{"compound": "CrRu2", "space_group": "C2/m", "method": "PBEsol", "E_f [eV per atom]": 0.04}
{"compound": "Cs2K2ZrSe4", "space_group": "C222", "method": "r²SCAN", "V/N [Å³/atom]": 49.6}
{"compound": "PbSrSbBr", "space_group": "R3m", "method": "MS0", "onset energy of strong light absorption (abs. coeff. 10/μm) [eV]": 1.748, "589 nm reflectivity [%]": 33.90, "refractive index at 589 nm": 3.623, "absorption index k at 589 nm": 0.744, "refractive index at 193 nm": 0.858, "absorption index k at 193 nm": 1.168}
{"compound": "silicon monoselenide (SiSe)", "space_group": "P6_3mc", "method": "vdW-DF", "V/N [Å³/atom]": 29.7}
{"compound": "Mn4Fe2GaGe", "space_group": "Pmmm", "method": "PBEsol", "remark": "doubtful: the average over energy may be far from the value at the Fermi level itself, and can even change the other way", "mean density of states in a window of roughly ±0.2 eV centred on E_F [states/eV per atom]": 0.741}
{"compound": "PbMgSn3Se2Te3", "space_group": "Amm2", "system": "(001) biaxial strain, ε = +1%", "method": "r2SCAN50", "calculated E_g [eV]": 2.46}
{"compound": "MnCuCo4Sn2", "space_group": "P4/mmm", "system": "(001) biaxial strain, ε = -0.75%", "method": "HSE06", "remark": "doubtful: the cell isn't fully relaxed", "V/N [Å³/atom]": 14.7}
{"compound": "In2TeS4", "space_group": "C2/m", "method": "r2SCAN+D4", "V/N [Å³/atom]": 26.3}